Simulation summary

With r²SCAN+rVV10, we obtain for a 3-layer stack of GaS in AbbA BccB CaaC stacking (sites lettered from the bottom, anions in capitals) (remark: not checked against measurements) a layer 2 character of the conduction-band minimum (bottom layer = 1) of 53 % and a layer 3 character of the conduction-band minimum (bottom layer = 1) of 24 %.
With rev-vdW-DF2, we obtain for the adsorbed (CH3)3CNH2 species on the N-terminated (10-11) facet of ε-phase TaN a closest N(ads)–Ta(surf) contact of 2.29 Å, an internal C-C bond length of the adsorbate of 1.53 Å and a C–N bond distance in the adsorbate of 1.52 Å.